Computed values

According to r²SCAN+rVV10, Ti$_4$NiPt$_3$Ge$_4$ (space group P$\bar{4}$3m, no. 215) has a ΔH$_{mix}$ relative to TiPtGe (F$\bar{4}$3m) and TiNiGe (F$\bar{4}$3m) of 14.65 meV atom⁻¹.